Calculated properties

crystal	case	functional	remark	internuclear distance of the copper-oxygen bond [Å]	interatomic distance of the Cu-O bond (substrate to adsorbate) [Å]
bare, unpassivated (111) Cu2O	surface Cu atom (bonded to O, and to O of the adsorbate; 0.5 Å below the adsorbate-free surface's top heavy atom; one of 2 alike) beside reacted 2,2,6,6-tetramethyl-3,5-heptanedione (enol) (split into C11H19O2 (on Cu) and H (on O)), θ = 0.81 nm⁻²	r2SCAN+rVV10	another termination may be more stable; the surface is metastable, as it has a lower form; includes a rearrangement of the slab; other products may be lower	1.86	1.88